{"compound": "HfTi2MnCo8", "space_group": "R3m, No. 160", "method": "DFT-r2SCAN", "partial DOS of Hf 5d states at EF per eV and Hf atom": 0.47, "partial DOS of Ti 3d states at EF per eV and Ti atom": 0.73, "partial DOS of Mn 3d states at EF per eV and Mn atom": 0.25, "partial DOS of Co 3d states at EF per eV and Co atom": 0.76}
{"compound": "Y2PaMoO8", "space_group": "Cmmm, No. 65", "method": "DFT-r2SCAN", "⟨q_Bader⟩(Y) [e]": 2.27, "⟨q_Bader⟩(Pa) [e]": 2.97, "⟨q_Bader⟩(Mo) [e]": 2.62, "⟨q_Bader⟩(O) [e]": -1.27}
{"compound": "Ni3PtO", "space_group": "Pm-3m, No. 221", "method": "DFT-r2SCAN", "Ni–O nearest-neighbor distance [Å]": 1.92, "Ni–Pt nearest-neighbor distance [Å]": 2.71}
{"compound": "ZnAl2Te2Se2", "space_group": "C2, No. 5", "method": "r2SCAN+rVV10", "Al–Se nearest-neighbor distance [Å]": 2.41, "Zn–Se nearest-neighbor distance [Å]": 2.50, "Al–Te nearest-neighbor distance [Å]": 2.60}
{"compound": "Nb2V2W3", "space_group": "C2/m, No. 12", "method": "DFT-r2SCAN", "absolute local spin moment on V including SOC [Bohr magnetons]": 0.41, "net μ_spin (SOC) [μB per formula unit]": 0.85}
{"compound": "Cs3Cu2MnBr9", "space_group": "P-3m1, No. 164", "method": "r2SCAN+U+rVV10", "calculated width of the forbidden gap in the insulating spin sub-band [eV]": 2.71}
{"compound": "C13H6F5NO2", "space_group": "P-1, No. 2", "method": "r2SCAN+rVV10", "⟨q_Bader⟩(C) [e]": 0.43, "⟨q_Bader⟩(H) [e]": 0.26, "⟨q_Bader⟩(O) [e]": -1.21, "⟨q_Bader⟩(N) [e]": -1.33, "⟨q_Bader⟩(F) [e]": -0.67}
{"compound": "HfCo2Ni", "space_group": "P4/mmm, No. 123", "method": "DFT-r2SCAN", "450 nm reflectance [%]": 58, "550 nm reflectance [%]": 60, "633 nm reflectance [%]": 58, "650 nm reflectance [%]": 58}
{"compound": "CaAg4Au4", "space_group": "I4/mmm, No. 139", "method": "DFT-r2SCAN", "ωp [eV]": 6.07, "RMS Fermi velocity [×10⁵ m/s]": 9.31, "product of resistivity and mean free path [×10⁻¹⁶ Ω m²]": 13.3, "minimum unscreened plasma frequency [eV]": 5.53, "maximum plasma frequency [eV]": 6.33, "best-axis ρλ [×10⁻¹⁶ Ω m²]": 12.4}
{"compound": "Rb4InSbBr12", "space_group": "P4/mmm, No. 123", "method": "r2SCAN+rVV10", "electron effective mass in the ab plane [m0]": 0.47, "me*[001] [m0]": 0.52}
{"compound": "Fr2SiP2", "space_group": "Ibam, No. 72", "method": "r2SCAN with spin–orbit coupling", "VB spin splitting [meV]": 0.00, "linear-in-k valence-band spin-splitting parameter [eV Å]": 0.00, "conduction band spin-splitting energy [meV]": 0.00, "linear spin-splitting coefficient of the conduction band [eV Å]": 0.00}
{"compound": "Y3Rh2Ag", "space_group": "P4/mmm", "method": "DFT-r2SCAN", "color coordinate L*": 73, "CIELAB red-green coordinate a*": 7, "CIELAB b*": 11, "CIE 1976 a,b chroma": 13}
{"compound": "Ba2Cm(BO3)2Cl", "space_group": "P2_1/m, No. 11", "method": "DFT-r2SCAN", "net magnetic moment [μB per formula unit]": 0.00}
{"compound": "LiMn3Se2S4", "space_group": "P-3m1, No. 164", "method": "r2SCAN+rVV10", "total magnetic moment per atom [Bohr magnetons per atom]": 1.00}
{"compound": "K2SrHfH8", "space_group": "I-4, No. 82", "method": "DFT-r2SCAN", "average QTAIM atomic volume of K [Å3]": 21.5, "average QTAIM atomic volume of Sr [Å3]": 20.1, "average QTAIM atomic volume of Hf [Å3]": 12.8, "average QTAIM atomic volume of H [Å3]": 11.9}
{"compound": "YHf2Ni9", "space_group": "R-3m", "method": "DFT-r2SCAN", "shear modulus [GPa]": 76.5, "Young modulus [GPa]": 201, "Poisson coefficient": 0.32, "mass per unit volume [g cm⁻³]": 10.2, "bulk modulus [GPa]": 183, "universal anisotropy index A^U": 0.21}
{"compound": "Zr3Zn4", "space_group": "I4/mmm, No. 139", "method": "DFT-r2SCAN", "Im ε_inter at ħω = 0.5 eV": 64, "Im ε_inter at ħω = 0.75 eV": 52, "Im ε_inter at ħω = 1 eV": 39, "Im ε_inter at ħω = 1.25 eV": 32, "Im ε_inter at ħω = 1.5 eV": 24, "Im ε_inter at ħω = 2 eV": 19}
{"compound": "V2Mo", "space_group": "Fmmm", "method": "DFT-r2SCAN", "DOS at EF [per eV per atom]": 1.04}
{"compound": "K2Tl2CdCl6", "space_group": "C2/m", "method": "DFT-HSE06", "calculated direct band gap [eV]": 4.64, "calculated E_gap with SO coupling [eV]": 4.32, "calculated direct band gap with SOC [eV]": 4.43}
{"compound": "RuSn2", "space_group": "I4/mcm", "method": "DFT-r2SCAN", "elastic constant C11 [GPa]": 232, "elastic constant C12 [GPa]": 87.3, "elastic constant C13 [GPa]": 86.8, "elastic constant C33 [GPa]": 214, "elastic constant C44 [GPa]": 66.2, "elastic constant C66 [GPa]": 70.4}
{"compound": "Cs2RbHgH5", "space_group": "I4/mcm", "method": "DFT-r2SCAN", "Rb NQCC (absolute value) [MHz]": 6.32, "max. NQR freq. (Rb) [MHz]": 3.16}
{"compound": "YCu2Zn3", "space_group": "P6/mmm, No. 191", "method": "DFT-r2SCAN", "formation enthalpy [eV/atom]": -0.34}
{"compound": "Y6CoBr10", "space_group": "P-1, No. 2", "method": "r2SCAN+rVV10", "DOS effective mass md* of the conduction band [m0]": 11, "conduction-band effective DOS at 300 K [cm^-3]": 8.6e+20, "gap to the next-higher conduction band in the same spin channel [eV]": 0.48, "effective mass of a hole (m*h) [m0]": 3.4, "m*_DOS,h [m0]": 2.8, "effective DOS Nv (T = 300 K) [cm^-3]": 1.2e+20}
{"compound": "V2Ru5Rh", "space_group": "I4/mmm, No. 139", "method": "DFT-r2SCAN", "partial DOS of V 3d states at EF per eV and V atom": 0.88, "partial DOS of Ru 4d states at EF per eV and Ru atom": 0.97, "partial DOS of Rh 4d states at EF per eV and Rh atom": 0.58}
{"compound": "AgRuO4F", "space_group": "C2/m", "method": "DFT-r2SCAN", "electric field gradient Vzz at F [×10²¹ V/m²]": -7.47, "EFG asymmetry (F)": 0.86}
{"compound": "Mg5NbIr6", "space_group": "Immm, No. 71", "method": "DFT-r2SCAN", "electronic density of states N(EF) with SO coupling [per eV per atom]": 0.36, "cohesive energy with SOC [eV/atom]": 4.91}
{"compound": "Y4Mg7Ge6", "space_group": "C2/m, No. 12", "method": "DFT-r2SCAN", "average QTAIM atomic volume of Y [Å3]": 17.6, "average QTAIM atomic volume of Mg [Å3]": 7.1, "average QTAIM atomic volume of Ge [Å3]": 41.6}
{"compound": "LaRu2Zn2C", "space_group": "P4/mmm, No. 123", "method": "DFT-r2SCAN", "DOS at EF [per eV per atom]": 0.46}
{"compound": "AuIr5S8", "space_group": "F-43m, No. 216", "method": "DFT-r2SCAN", "free-carrier plasma energy without interband screening [eV]": 1.34, "first (lowest) plasmon energy [eV]": 22.95, "opaque-surface solar absorptance α_sol [%]": 59, "visible light transmission (VLT) through a 10 nm film [%]": 37, "average interband ε₂ between 800 and 2500 nm": 21}
{"compound": "Ta2Rh3Pd3", "space_group": "Pmmm, No. 47", "method": "DFT-r2SCAN", "⟨q_Bader⟩(Ta) [e]": 1.59, "⟨q_Bader⟩(Rh) [e]": -0.56, "⟨q_Bader⟩(Pd) [e]": -0.50}
{"compound": "KAsH2", "space_group": "Pmmn, No. 59", "method": "DFT-r2SCAN", "m*h,b [m0]": 0.33, "mh* (∥ c) [m0]": 1.3, "hole effective mass along a [m0]": 2.8}
{"compound": "RbNaHgI4", "space_group": "P2_1/m, No. 11", "method": "r2SCAN+rVV10", "Na NQCC (absolute value) [MHz]": 1.61, "max. NQR freq. (Na) [MHz]": 0.814}